First-principles data

As1 Hg1 Sb1 Sn3 (P21/m, No. 11) by r²SCAN+rVV10 → elastic constant (C11) 77.3 GPa, elastic constant (C12) 54.5 GPa, elastic constant (C13) 26.1 GPa, elastic constant (C22) 79.6 GPa, elastic constant (C23) 21.8 GPa, elastic constant (C33) 125 GPa
Rb2Ge2Se5 (C2/c) by HSE06 hybrid DFT → computed band gap 2.57 eV